DFT results

Calculations on an O atom (in O3; bonded to O, and to Si of the surface) of reacted O3 (turned into CH3O3 (with CH3 from the slab, on Si)) on SiO2(101) (α-cristobalite, OSiMe3: 2.4 nm⁻², OH: 2.4 nm⁻²) (coverage 0.61 per nm²) with PBEsol ΔSCF on r2SCAN+rVV10 geometries (remark: its lab check passed, but had no case like this; one of several forms of this termination; other products may be lower; less sure, as electrons probably drifted into a level that the hole pulls down) yield an O 1s core-electron binding energy (CEBE) from the adsorbate-free substrate's vacuum level on a scale anchored to one measured line of 537.66 eV and a ΔEB(O 1s) relative to the substrate line of 0.43 eV.